Simulation summary

compound  space group  system  functional  remark  result
rhombohedral Sc4IrAg2Zn  R-3m, rhombohedral  -  PET-OMAD-S (machine-learned potential)  -  shear modulus (VRH average) 39.80 GPa; modulus of elasticity (Hill average) 105.5 GPa; elastic stiffness constant C11 164.5 GPa; elastic stiffness constant C12 75.66 GPa; elastic stiffness constant C13 60.03 GPa; elastic stiffness constant C33 189.2 GPa
NbIrGe  P-42m  -  PET-OMat-S (machine-learned potential)  -  shear modulus (VRH average) 61.42 GPa; modulus of elasticity (Hill average) 164.3 GPa; elastic stiffness constant C11 245.2 GPa; elastic stiffness constant C12 130.6 GPa; elastic stiffness constant C13 128.4 GPa; elastic stiffness constant C33 251.9 GPa
tetragonal NbAs  I41md, tetragonal  -  PBEsol  -  shear modulus (VRH average) 95.37 GPa; modulus of elasticity (Hill average) 242.6 GPa; elastic stiffness constant C11 290.8 GPa; elastic stiffness constant C12 154.8 GPa; elastic stiffness constant C13 122.1 GPa; elastic stiffness constant C33 235.3 GPa
orthorhombic PtAg3Cu4  Pmm2, orthorhombic  -  PET-OMat-S (machine-learned potential)  -  shear modulus (VRH average) 37.28 GPa; modulus of elasticity (Hill average) 101.9 GPa; Hill-averaged Poisson ratio 0.366; v_L (polycrystal) 4.002 km s⁻¹; aggregate shear-wave velocity V_S 1.839 km s⁻¹; elastic-constant Debye temperature T_D 252.7 K
tetragonal Mo2Ag2NiAl3  P4mm, tetragonal  -  EAM (force field)  -  shear modulus (VRH average) 32.19 GPa; modulus of elasticity (Hill average) 86.84 GPa; elastic stiffness constant C11 123.2 GPa; elastic stiffness constant C12 90.90 GPa; elastic stiffness constant C13 80.90 GPa; elastic stiffness constant C33 113.3 GPa
monoclinic RbKC2  Cc, monoclinic  -  PET-OMAD-S (machine-learned potential)  -  shear modulus (VRH average) 4.89 GPa; modulus of elasticity (Hill average) 13.24 GPa; maximum zone-centre phonon frequency ω_max of the modelled cell 1837 cm⁻¹; relative energy vs. Pmmn ordering 21.09 meV per atom; Hill-averaged Poisson ratio 0.353; v_L (polycrystal) 3.068 km s⁻¹
TlInF6  R-3  -  PBEsol  -  shear modulus (VRH average) 16.24 GPa; modulus of elasticity (Hill average) 37.36 GPa; elastic stiffness constant C11 32.76 GPa; elastic stiffness constant C12 -3.05 GPa; elastic stiffness constant C13 19.98 GPa
sudburyite (PdSb)  -  -  PET-MAD-S 1.6 (machine-learned potential)  -  shear modulus (VRH average) 21.13 GPa; modulus of elasticity (Hill average) 58.91 GPa; Hill-averaged Poisson ratio 0.394; v_L (polycrystal) 3.641 km s⁻¹; aggregate shear-wave velocity V_S 1.524 km s⁻¹; elastic-constant Debye temperature T_D 186.5 K
rhombohedral In5Ga2P6As  R3m, rhombohedral  -  SevenNet-l3i5 (machine-learned potential)  -  shear modulus (VRH average) 35.26 GPa; modulus of elasticity (Hill average) 88.48 GPa; elastic stiffness constant C11 111.2 GPa; elastic stiffness constant C12 37.76 GPa; elastic stiffness constant C13 32.75 GPa; elastic stiffness constant C33 111.8 GPa
trigonal MgMn3Se2Te2  P3m1, trigonal  -  PET-OMat-S (machine-learned potential)  -  shear modulus (VRH average) 12.38 GPa; modulus of elasticity (Hill average) 33.83 GPa; elastic stiffness constant C11 60.23 GPa; elastic stiffness constant C12 35.29 GPa; elastic stiffness constant C13 31.58 GPa; elastic stiffness constant C33 61.46 GPa
tetragonal NbSbO5  P4/nmm, tetragonal  cell parameters taken from NbVO5  r2SCAN  -  shear modulus (VRH average) 37.13 GPa; modulus of elasticity (Hill average) 101.5 GPa; elastic stiffness constant C11 191.4 GPa; elastic stiffness constant C12 125.0 GPa; elastic stiffness constant C13 103.2 GPa
trigonal MnNiSe2O8  P-3m1, trigonal  -  HSE06  not the ground state  shear modulus (VRH average) 32.57 GPa; modulus of elasticity (Hill average) 87.32 GPa; elastic stiffness constant C11 179.6 GPa; elastic stiffness constant C12 88.21 GPa; elastic stiffness constant C13 55.63 GPa; elastic stiffness constant C33 106.2 GPa
tetragonal VZn5Ag2  I4/mmm, tetragonal  -  PET-OMat-S (machine-learned potential)  -  shear modulus (VRH average) 41.35 GPa; modulus of elasticity (Hill average) 108.0 GPa; elastic stiffness constant C11 128.7 GPa; elastic stiffness constant C12 80.25 GPa; elastic stiffness constant C13 71.34 GPa; elastic stiffness constant C33 132.1 GPa
tetragonal AgReO4  I41cd, tetragonal  -  MACE-MPA-0+D3(BJ) (machine-learned potential)  -  shear modulus (VRH average) 8.39 GPa; modulus of elasticity (Hill average) 23.15 GPa; elastic stiffness constant C11 46.44 GPa; elastic stiffness constant C12 16.58 GPa; elastic stiffness constant C13 29.99 GPa; elastic stiffness constant C33 49.92 GPa
KBe4As3  P4/mmm  -  PET-OMat-S (machine-learned potential)  -  shear modulus (VRH average) 29.91 GPa; modulus of elasticity (Hill average) 73.50 GPa; elastic stiffness constant C11 132.2 GPa; elastic stiffness constant C12 2.48 GPa; elastic stiffness constant C13 19.53 GPa; elastic stiffness constant C33 69.69 GPa
monoclinic CsSbH  C2/m, monoclinic  -  PBEsol  -  shear modulus (VRH average) 5.22 GPa; modulus of elasticity (Hill average) 13.26 GPa; Hill-averaged Poisson ratio 0.270; v_L (polycrystal) 1.947 km s⁻¹; aggregate shear-wave velocity V_S 1.093 km s⁻¹
trigonal BaTiV2O8  P-3m1, trigonal  -  PBEsol  -  shear modulus (VRH average) 33.58 GPa; modulus of elasticity (Hill average) 87.83 GPa; elastic stiffness constant C11 149.7 GPa; elastic stiffness constant C12 76.71 GPa; elastic stiffness constant C13 39.63 GPa
tetragonal CsRbPtCl4Br2  I-4m2, tetragonal  -  PET-OMat-S (machine-learned potential)  -  shear modulus (VRH average) 5.51 GPa; modulus of elasticity (Hill average) 13.47 GPa; elastic stiffness constant C11 16.37 GPa; elastic stiffness constant C12 4.63 GPa; elastic stiffness constant C13 4.85 GPa; elastic stiffness constant C33 11.95 GPa
orthorhombic La2Pt3Zn3  Amm2, orthorhombic  -  MACE-MPA-0 (machine-learned potential)  -  shear modulus (VRH average) 23.04 GPa; modulus of elasticity (Hill average) 62.80 GPa; Hill-averaged Poisson ratio 0.363; v_L (polycrystal) 3.175 km s⁻¹; aggregate shear-wave velocity V_S 1.473 km s⁻¹; elastic-constant Debye temperature T_D 179.8 K
cubic WPd12  Im-3, cubic  -  EAM (force field)  -  shear modulus (VRH average) 41.32 GPa; modulus of elasticity (Hill average) 115.2 GPa; elastic stiffness constant C11 270.6 GPa; elastic stiffness constant C12 137.7 GPa; elastic stiffness constant C44 29.76 GPa; Hill-averaged Poisson ratio 0.394
SrCu2GeSe4  P3221  -  MACE-MPA-0+D3(BJ) (machine-learned potential)  -  shear modulus (VRH average) 21.13 GPa; modulus of elasticity (Hill average) 55.58 GPa; elastic stiffness constant C11 76.39 GPa; elastic stiffness constant C12 32.88 GPa; elastic stiffness constant C13 37.36 GPa; elastic stiffness constant C33 84.57 GPa
monoclinic FeCoMn4  P21/m, monoclinic  -  PET-OMat-S (machine-learned potential)  doubtful: it relaxed to a cell whose proportions differ from the given one's by over 8%  shear modulus (VRH average) 94.06 GPa; modulus of elasticity (Hill average) 225.2 GPa; Hill-averaged Poisson ratio 0.197; v_L (polycrystal) 5.457 km s⁻¹; aggregate shear-wave velocity V_S 3.352 km s⁻¹; elastic-constant Debye temperature T_D 494.3 K
orthorhombic Mg5Ag6Ga  Immm, orthorhombic  -  PET-MAD-S 1.6 (machine-learned potential)  -  shear modulus (VRH average) 28.29 GPa; modulus of elasticity (Hill average) 74.76 GPa; Hill-averaged Poisson ratio 0.321; v_L (polycrystal) 4.042 km s⁻¹; aggregate shear-wave velocity V_S 2.074 km s⁻¹; elastic-constant Debye temperature T_D 265.7 K
trigonal Mg6Ag2Ga  P-3m1, trigonal  -  PET-MAD-S 1.6 (machine-learned potential)  -  shear modulus (VRH average) 18.63 GPa; modulus of elasticity (Hill average) 50.12 GPa; elastic stiffness constant C11 100.2 GPa; elastic stiffness constant C12 44.02 GPa; elastic stiffness constant C13 21.81 GPa; elastic stiffness constant C33 110.4 GPa
orthorhombic V4Pd  Fmmm, orthorhombic  under 12 GPa pressure  MACE-MPA-0 (machine-learned potential)  -  shear modulus (VRH average) 60.04 GPa; modulus of elasticity (Hill average) 166.6 GPa; Hill-averaged Poisson ratio 0.387; v_L (polycrystal) 6.400 km s⁻¹; aggregate shear-wave velocity V_S 2.745 km s⁻¹; elastic-constant Debye temperature T_D 393.5 K
TaNb2N3  R32  -  r2SCAN  -  shear modulus (VRH average) 239.3 GPa; modulus of elasticity (Hill average) 581.7 GPa; elastic stiffness constant C11 630.4 GPa; elastic stiffness constant C12 209.6 GPa; elastic stiffness constant C13 142.1 GPa; elastic stiffness constant C33 828.2 GPa
PdNiIn4  P4/mmm  -  PET-OMat-S (machine-learned potential)  -  shear modulus (VRH average) 26.26 GPa; modulus of elasticity (Hill average) 70.36 GPa; elastic stiffness constant C11 107.8 GPa; elastic stiffness constant C12 55.36 GPa; elastic stiffness constant C13 56.23 GPa; elastic stiffness constant C33 106.7 GPa
tetragonal Sc5PSe4  I4/m, tetragonal  -  SevenNet-l3i5 (machine-learned potential)  -  shear modulus (VRH average) 39.06 GPa; modulus of elasticity (Hill average) 102.4 GPa; elastic stiffness constant C11 155.7 GPa; elastic stiffness constant C12 63.77 GPa; elastic stiffness constant C13 48.41 GPa; elastic stiffness constant C33 181.9 GPa
RbMgBiCl6  P312  -  MACE-MPA-0 (machine-learned potential)  -  shear modulus (VRH average) 5.49 GPa; modulus of elasticity (Hill average) 14.41 GPa; elastic stiffness constant C11 30.62 GPa; elastic stiffness constant C12 15.46 GPa; elastic stiffness constant C13 8.21 GPa; elastic stiffness constant C33 10.82 GPa
tetragonal Fe7Al  I4/mmm, tetragonal  -  r2SCAN  doubtful  shear modulus (VRH average) 67.22 GPa; modulus of elasticity (Hill average) 177.9 GPa; elastic stiffness constant C11 292.7 GPa; elastic stiffness constant C12 83.02 GPa; elastic stiffness constant C13 133.4 GPa; elastic stiffness constant C33 229.0 GPa
Fe2Co7Pd3  Cm  -  SevenNet-0 (machine-learned potential)  doubtful: it relaxed to a cell whose proportions differ from the given one's by over 8%  shear modulus (VRH average) 51.09 GPa; modulus of elasticity (Hill average) 138.1 GPa; Hill-averaged Poisson ratio 0.351; v_L (polycrystal) 4.855 km s⁻¹; aggregate shear-wave velocity V_S 2.324 km s⁻¹; elastic-constant Debye temperature T_D 336.7 K
tetragonal PbTaNO2  P4/mmm, tetragonal  cell parameters taken from BaTaNO2  LDA  -  shear modulus (VRH average) 107.0 GPa; modulus of elasticity (Hill average) 271.0 GPa; elastic stiffness constant C11 347.7 GPa; elastic stiffness constant C12 98.30 GPa; elastic stiffness constant C13 108.1 GPa